1. Fm-3m VH2(111) on Pnma Sr2Ge(001): r2SCAN+rVV10 shortest interatomic distance across the interface 2.38 angstrom, dipole-induced potential shift at the interface 2.24 eV